First-principles data

When SrMoO3 (P4/mmm) is calculated with r2SCAN+U, the max. atomic-sphere spin moment ms is 1.00 μ_B.
We ran DFT-r2SCAN on Nb2Pd9Ga (P4/mmm) and found that its minimum Nb–Pd interatomic distance is 2.72 Å, its minimum Pd–Ga interatomic distance is 2.77 Å and its NN Pd–Pd separation is 2.77 Å.
When Ba6Ca7 (R-3m) is calculated with DFT-r2SCAN, the resistivity × MFP, worst axis is 147 ×10⁻¹⁶ Ω m² and the spin polarization of the current is -8 %.
When Rb3Nb6SBr17 (C2/c) is calculated with r2SCAN+rVV10, the principal component of the electric field gradient at the sulfur site is -1.12 ×10²¹ V/m², the quadrupole asymmetry parameter for sulfur is 0.00, the magnitude of CQ(S) is 1.88 MHz and the highest nuclear quadrupole resonance frequency of sulfur is 0.939 MHz.
We ran DFT-r2SCAN on Hf3RhN (Cmcm) and found that its bare Drude plasma energy is 3.06 eV, its minimum unscreened plasma energy over polarizations is 2.25 eV, its lowest plasmon energy is 15.43 eV, its plasmonic FOM (−Re ε/Im ε) at 633 nm is 0.01, its solar energy absorption of an opaque layer is 46 % and its daylight transmission at 10 nm thickness is 28 %.
We ran DFT-r2SCAN on Hg2PuO5 (C2/c) and found that its minimum Pu–O interatomic distance is 1.79 Å and its minimum Hg–O interatomic distance is 2.04 Å.
When C16H13ClN2O3 (Cc) is calculated with r2SCAN+rVV10, the minimum C–Cl interatomic distance is 1.73 Å.
We ran DFT-r2SCAN on SrAg4Ge2 (Cmmm) and found that its DOS(EF) is 0.33 per eV per atom.